crystal; space group; system; method; remark; energy barrier to diffusion parallel to the (010) plane uncorrected for zero-point vibrations [eV]; energy barrier to diffusion parallel to the (010) plane including zero-point vibrational energy [eV]
ZrSi2 (zirconium disilicide); Cmcm, orthorhombic; Ar_{i} migration, in its equilibrium configuration Ar kicks out a host Si atom and occupies its site; DFT (r2SCAN); "not checked against measurements; the small cell strains the saddle, raising its energy; reaching this path from the most stable site may cost more"; 0.82; 0.81